Simulation summary

2H-molybdenum(IV) telluride, substitutional Sn impurity at the Mo site
functional: HSE06 hybrid DFT
shortest Sn–Te bond length, q = -2: 2.82 Å
Sn off-site displacement, q = -2: 0.20 Å